formula	case	functional	ΔE_mix vs. isostructural 2D TiSnS₂Se₂ and 2D TiSnS₂Te₂ [meV atom⁻¹]
TiSnS₂TeSe	sheet	MACE-MPA-0 (machine-learned potential)	-1.335